DFT results

DFT (PBE) run on orthorhombic Ag11CuSn4 (Pmm2, orthorhombic) finished: unit cell dimension a = 4.795 Å, unit-cell edge length b = 6.059 Å, unit-cell edge length c = 10.49 Å, ρ = 9.399 g/cm^3, average nearest-neighbour interatomic distance = 2.952 Å, shortest Sn–neighbor distance in the first coordination shell = 2.936 Å
DFT (PBEsol) run on trigonal Hg3S2Se (P3m1, trigonal), under 3 GPa pressure finished: unit cell dimension a = 4.154 Å, unit-cell edge length c = 10.21 Å, ρ = 8.109 g/cm^3, average nearest-neighbour interatomic distance = 2.526 Å, average distance from the Hg site to its 4 nearest neighbors = 2.548 Å
DFT (PBEsol) run on rhombohedral In3Ga2Al2As7 (R3m, rhombohedral), ε_biax = -1% in the (0001) plane finished: unit cell dimension a = 4.095 Å, unit-cell edge length c = 71.43 Å, ρ = 5.101 g/cm^3, average nearest-neighbour interatomic distance = 2.491 Å, shortest Ga–neighbor distance in the first coordination shell = 2.444 Å, first-shell Ga bond distance (max.) = 2.492 Å
r2SCAN meta-GGA run on triclinic Cu2ZnSnS3Se (P1, triclinic) finished: unit cell dimension a = 5.479 Å, unit-cell edge length b = 5.486 Å, unit-cell edge length c = 6.708 Å, ρ = 4.902 g/cm^3, average nearest-neighbour interatomic distance = 2.335 Å, shortest Zn–neighbor distance in the first coordination shell = 2.340 Å
DFT (PBE) run on In2GaAlAs4 (Pm), -3% biaxial strain in the (100) plane finished: unit cell dimension a = 7.037 Å, unit-cell edge length b = 4.082 Å, unit-cell edge length c = 7.055 Å, ρ = 5.130 g/cm^3, average nearest-neighbour interatomic distance = 2.509 Å, shortest Al–neighbor distance in the first coordination shell = 2.472 Å
DFT (PBEsol) run on In3AlP2As2 (Cm), +4.5% biaxial strain in the (100) plane finished: unit cell dimension a = 13.43 Å, unit-cell edge length b = 4.333 Å, unit-cell edge length c = 7.521 Å, ρ = 4.506 g/cm^3, average nearest-neighbour interatomic distance = 2.528 Å, shortest In–neighbor distance in the first coordination shell = 2.565 Å
r2SCAN meta-GGA run on trigonal W4MoCAs4 (P3m1, trigonal), ε_biax = -2.25% in the (11-20) plane finished: unit cell dimension a = 3.193 Å, unit-cell edge length c = 16.15 Å, ρ = 13.03 g/cm^3, average nearest-neighbour interatomic distance = 2.422 Å, shortest As–neighbor distance in the first coordination shell = 2.490 Å, first-shell As bond distance (max.) = 2.535 Å
PBE+D3(BJ) run on MoReS4 (Cm), +1% biaxial strain in the (100) plane finished: unit cell dimension a = 12.06 Å, unit-cell edge length b = 3.150 Å, unit-cell edge length c = 5.515 Å, ρ = 6.582 g/cm^3, average nearest-neighbour interatomic distance = 2.388 Å, shortest Mo–neighbor distance in the first coordination shell = 2.399 Å